Calculated properties

Ga₂Al₂S₅Se in C2, no. 5, +0.75% biaxial strain in the (001) plane by r2SCAN => hole effective mass mh* harmonically averaged over directions 0.661 m_e, strain energy 1.254 meV/atom, mean biaxial stress (tension positive) 1.528 GPa
FeCuBr₂I₂ in P1, no. 1 by HSE06 => highest spin moment of any atom 3.930 μB
Nb₅Ge in P6̄2m, no. 189 by r2SCAN => V/N 18 Å3/atom
Al₄NP₂Sb in Ima2, no. 46 by r2SCAN => theoretical band gap 0.0 eV